Computed values

We ran HSE06 on Ag2CdGeTe2Se2 (space group C2) and found that its calculated energy band gap is 0.72 eV.
We ran r2SCAN on the (110) chalcopyrite GaAlN2 surface and found that its r2SCAN energy change on adsorption of H2 without dissociation is -0.20 eV.
When rhombohedral Ca7Zr8Ge(BO3)16 (space group R3, #146) is calculated with r2SCAN, the D_calc is 3.70 g/cm³, the decomposition energy (negative if stable) is 32 meV atom⁻¹ and the E_coh is 6.83 eV atom⁻¹.
When a neutral O monovacancy (VO) in cuprite (dicopper oxide) (O-rich conditions) is calculated with r2SCAN, the defect formation enthalpy ΔHf is 2.39 eV.